When orthorhombic ClGeH3 in Cmc2_1 ((001) in-plane biaxial strain of -2%) is calculated with HSE06+D3, the volume per atom is 16.5 Å³/atom.

When 1T-Se2Ti (under uniaxial strain of -1.5% in the [1-100] direction) is calculated with rev-vdW-DF2, the optical reflectance for 589 nm light is 29.75 %, the index of refraction at 589 nm is 2.377, the optical constant k at λ = 589 nm is 1.459, the index of refraction at 193 nm is 1.039 and the optical constant k at λ = 193 nm is 1.546. As measured, unstrained Se2Ti (P-3m1) has a refractive index of 5.92.

When monoclinic C3H9ClGe in P2_1/m (at 4 GPa) is calculated with MN12-SX, the theoretical band-gap energy is 6.65 eV.

We ran HSE06 on NbAlF3 in Pm-3m and found that its theoretical band-gap energy is 0.00 eV.